Simulation summary

Compound & Space group & Case & experiment & Method & Result \\
\hline
B11 TiAg & - & +0.75% [100] uniaxial strain & unstrained TiAg (B11, P4/nmm): a = 2.9, c = 8.14 Å & PBEsol & c-axis lattice parameter 7.994 angstrom; ρ 7.777 g/cc; mean distance to the closest neighbouring atom 2.820 angstrom; shortest Ti–X distance (X in the first shell) 2.766 angstrom; first-shell Ti bond distance (max.) 2.895 angstrom; mean transverse normal strain -0.220 % \\
Cd$_{5}$S$_{2}$Se$_{2}$Te & I$\bar{4}$m2 & -1.5% [001] uniaxial strain & - & PBEsol & calculated direct band gap 0.464 eV \\